Computed values

Task: estimate the r²SCAN+rVV10 result for a free-standing (-111) film of 5 cation layers cut from monoclinic (P21/c) Hf0.5Zr0.5O2 (Hf and Zr in alternate planes, with 2 H2O taken up on each face per 44 Å² cell) (remark: not checked against measurements; sensitive to the arrangement of H; the k-mesh can miss a band edge).
Answer: ionisation energy (face with the higher vacuum level) 6.59 eV, ionisation energy (face with the lower vacuum level) 6.54 eV, electron affinity (face with the higher vacuum level) 2.25 eV, electron affinity (face with the lower vacuum level) 2.20 eV and computed band gap (counting any surface states) 4.34 eV

Task: estimate the r²SCAN+rVV10 result for a slab model of the tetragonal ZrO₂ (100) surface (P42/nmc, free-standing, 8 cation layers) (Miller indices refer to a 3.6 × 3.6 × 5.2 Å cell, 1×2 supercell, clean surfaces) (remark: the same calculation in HSE06 missed its lab check; it may have no barrier to the lower form; only metastable; the k-mesh can miss a band edge).
Answer: ionisation energy (from the bulk band edge, face with the higher vacuum level) 7.09 eV and ionisation energy (from the bulk band edge, face with the lower vacuum level) 6.68 eV